First-principles data

rVV10 predicts that CrBr2 (P-3m1) (at 3 GPa) has a net magnetization of 1.33 μB per atom. DFT (PBEsol) predicts that HfMoN2 (No. 187) (+1.5% biaxial strain parallel to (0001), zero out-of-plane strain) has a ⟨dNN⟩ of 2.202 Å, a shortest Hf–neighbor distance in the first coordination shell of 2.270 Å and a maximum distance from Hf to its first-shell neighbors of 2.270 Å. r2SCAN meta-GGA gives TiVP2 (No. 44) (+0.8% equibiaxial strain in (010)) a net magnetization of 0.20 μB per atom. r2SCAN+D4 gives GaAlNSb (No. 160) (at a pressure of 8 GPa) (remark: doubtful: the k-mesh, or the interpolation on it, may be too coarse) a density of electronic states g(E) within roughly 0.2 eV on either side of the Fermi level of 0.237 states/eV per atom and a mean Fermi velocity ⟨vF⟩ of 9.025 10⁵ m/s.